amorphous InGaZnO4 (a-InGaZnO4), O atom (neighbours Zn at 1.98 Å (which has 5 O), In at 2.04 Å (5 O), In at 2.14 Å (5 O)), defect-free, quenched sample 1, 1 eV broadening, energy scale calibrated to ZnO's measured peak | r2SCAN with a full core hole (remark: such values missed their lab check; a learned potential made the glass) | leading-edge position of the O K-edge XAS at σ_abs = 0.25 Mb: 531.08 eV | E_centroid (O K-edge XAS, 528–548 eV): 538.34 eV | O K-edge XAS peak position (1st of 2 peaks): 532.5 eV | energy position of oxygen K-edge XANES peak 2 of 2: 537.6 eV